Computed values

DFT-PBEsol predicts that rhombohedral ordered Sn₀.₅Ge₀.₅N [R3m, #160] has a density ρ of 5.528 g cm⁻³, an avg. NN distance rNN of 1.949 Å, a lattice parameter along the a axis of 3.161 Å, a c lattice constant of 22.84 Å and a mean bond length between the Sn site and its 4 nearest neighbours of 2.424 Å.
DFT-PBEsol gives trigonal MgSiN₂ [P3m1, #156] a density ρ of 3.075 g cm⁻³, an avg. NN distance rNN of 1.783 Å, a lattice parameter along the a axis of 3.084 Å, a c lattice constant of 5.272 Å and a mean first-shell distance at the Si site of 1.640 Å. When MgSiN2 (Pna21) is measured, the density is 3.12 g/cm³ (X-ray density, X-ray powder diffraction).
DFT-PBEsol gives TiWPS [P-6m2] a density ρ of 8.004 g cm⁻³, an avg. NN distance rNN of 2.442 Å, a lattice parameter along the a axis of 3.684 Å, a c lattice constant of 10.40 Å and a mean bond length between the P site and its 6 nearest neighbours of 2.402 Å.
PBE+D3(BJ) predicts that AlB6N6Sb [Fmm2] has a density ρ of 3.101 g cm⁻³, an avg. NN distance rNN of 1.523 Å, a lattice parameter along the a axis of 2.611 Å, a lattice constant b of 6.371 Å, a c lattice constant of 38.33 Å and a mean bond length between the Sb site and its 3 nearest neighbours of 2.507 Å.